Computed values

formula  space group  case  functional  remark  result
clean (0001)-oriented α-Al2O3 surface  -  N atom (bonded to H, N and C; donating an H bond to O) of intact adsorbed benzotriazole, adsorption density 0.73 nm⁻²  PBEsol ΔSCF on r²SCAN+rVV10 geometries  its lab check passed, but had no case like this  N 1s XPS binding energy referred to the vacuum level of the surface before adsorption and calibrated to a single measured peak 405.90 eV
CaPt5  P6/mmm  -  LAK  not checked against measurements  spin-summed Fermi surface area 25.9 Å⁻²; average carrier speed at the Fermi level 6.35 ×10⁵ m/s; electronic density of states at the Fermi energy, N(EF) 0.500 states/(eV atom)
low-density amorphous structure of InGaZnO4 at 5.53 grams per cubic centimetre  -  O atom (neighbours Ga at 1.83 Å (which has 4 O), Zn at 1.91 Å (4 O), Zn at 1.97 Å (4 O); 2.53 Å from the defect) at an O vacancy (charge 0; the missing O was bonded to 2 In and 2 Zn; nearest metals In at 1.6 Å, In at 1.9 Å, Zn at 2.4 Å, Zn at 3.1 Å and Ga at 3.6 Å)  LAK on r²SCAN geometries  such values missed their lab check; a learned potential made the glass  electric quadrupole coupling constant C_Q of the O-17 nucleus 4.36 MHz; electric-field-gradient (EFG) asymmetry η 0.24
CH3C(C)CH* on N-precovered Ru(0001), 3.9 N nm⁻²  -  periodic surface cell of 1.02 square nanometres  rev-vdW-DF2  this method missed its lab check on clean surfaces; the layer rearranges into a higher form than its reference, and a lower one may exist; the search may have missed a lower arrangement of the layer  ΔEf [CH4(g)/H2(g) reference] 3.55 eV; E_ads − E_ads(clean surface), positive if weaker 0.65 eV